Calculations on SrCaPtAu [F-43m, #216] with r2SCAN meta-GGA yield a states at Fermi level with spin-orbit coupling of 0.53 per eV per atom. With r2SCAN meta-GGA, we obtain for Ca3YHf2As6 [C2/m] a states at Fermi level with spin-orbit coupling of 0.22 per eV per atom. Calculations on RhPd5Sn2 [Pbam, #55] with r2SCAN meta-GGA yield a states at Fermi level with spin-orbit coupling of 0.69 per eV per atom. Calculations on MgNi9Sb2 [P4/mmm, #123] with r2SCAN meta-GGA yield a states at Fermi level with spin-orbit coupling of 0.47 per eV per atom. Calculations on La7Bi3N2 [I4/mmm] with r2SCAN+rVV10 yield a states at Fermi level with spin-orbit coupling of 0.83 per eV per atom. With r2SCAN meta-GGA, we obtain for Hf2Ti3Bi [Fmmm, #69] a states at Fermi level with spin-orbit coupling of 0.83 per eV per atom. Calculations on Hf2V4Ga3C3 [C2/c, #15] with r2SCAN meta-GGA yield a states at Fermi level with spin-orbit coupling of 0.45 per eV per atom. Calculations on NbW5 [Cmmm, #65] with r2SCAN meta-GGA yield a states at Fermi level with spin-orbit coupling of 0.34 per eV per atom and a cohesive energy with spin-orbit coupling of 7.43 eV/atom. Calculations on Mg2IrP [Amm2] with r2SCAN meta-GGA yield a states at Fermi level with spin-orbit coupling of 0.38 per eV per atom and a cohesive energy with spin-orbit coupling of 3.84 eV/atom. Calculations on Nb2FeCoIr2Zn2 [P-4m2, #115] with r2SCAN meta-GGA yield a states at Fermi level with spin-orbit coupling of 0.51 per eV per atom and a cohesive energy with spin-orbit coupling of 5.05 eV/atom. Calculations on La8Sb4AsTe3 [R-3m, #166] with r2SCAN+rVV10 yield a states at Fermi level with spin-orbit coupling of 0.40 per eV per atom. With r2SCAN meta-GGA, we obtain for Hf2MnIr [P4/mmm] a states at Fermi level with spin-orbit coupling of 0.28 per eV per atom and a cohesive energy with spin-orbit coupling of 6.01 eV/atom. With r2SCAN meta-GGA, we obtain for Y2RhIr3Ga4 [P-4m2, #115] a states at Fermi level with spin-orbit coupling of 0.45 per eV per atom. With r2SCAN meta-GGA, we obtain for Ba3CaSn3 [Cmcm, #63] a states at Fermi level with spin-orbit coupling of 0.12 per eV per atom. With r2SCAN meta-GGA, we obtain for HfTi2SnC [P4/mmm, #123] a states at Fermi level with spin-orbit coupling of 0.39 per eV per atom. Calculations on β-thallium metal with r2SCAN meta-GGA yield a states at Fermi level with spin-orbit coupling of 0.46 per eV per atom. With r2SCAN meta-GGA, we obtain for Au5Zn4Bi [P4/mmm, #123] a states at Fermi level with spin-orbit coupling of 0.23 per eV per atom. With r2SCAN meta-GGA, we obtain for LaZrSn [I4/mmm, #139] a states at Fermi level with spin-orbit coupling of 0.48 per eV per atom. Calculations on Th2PCl2 [P-3m1, #164] with r2SCAN+rVV10 yield a states at Fermi level with spin-orbit coupling of 0.32 per eV per atom. Calculations on Zr2NbSn [P4/mmm, #123] with r2SCAN meta-GGA yield a states at Fermi level with spin-orbit coupling of 0.72 per eV per atom. With r2SCAN+rVV10, we obtain for HfTiBi4 [I422, #97] a states at Fermi level with spin-orbit coupling of 0.53 per eV per atom. Calculations on Zr3NiPt2Ga2Al [Amm2, #38] with r2SCAN meta-GGA yield a states at Fermi level with spin-orbit coupling of 0.23 per eV per atom. With r2SCAN meta-GGA, we obtain for Li2ZnSn2 [I41/amd, #141] a states at Fermi level with spin-orbit coupling of 0.09 per eV per atom. Calculations on SrMgAg2Au4 [R-3m, #166] with r2SCAN meta-GGA yield a states at Fermi level with spin-orbit coupling of 0.38 per eV per atom.